Si, H interstitial paired with a substitutional Au dopant, charge +1, spin 1/2, about C1 symmetry, nucleus: Si with 3 Si at 2.32 to 2.39 Å and 1 Au at 2.36 Å, 4.01 Å from the atom with the most spin
functional: r2SCAN on HSE06 geometries
remark: the isotropic part lacks core polarization
²⁹Si a$_{iso}$: -9.11 MHz
axial spin-dipolar term b of the ²⁹Si A-tensor (A∥ = a$_{iso}$ + 2b): -6.42 MHz

4H-SiC (P63mc), interstitial N, 4H polytype, charge +2, spin 1/2, about Cs symmetry, nucleus: Si with 3 C at 1.83 to 1.86 Å and 1 N at 1.84 Å, 1.84 Å from the atom with the most spin, mean of 2 alike
functional: DFT-HSE06
remark: the isotropic part lacks core polarization
²⁹Si a$_{iso}$: 10.9 MHz
axial spin-dipolar term b of the ²⁹Si A-tensor (A∥ = a$_{iso}$ + 2b): -0.29 MHz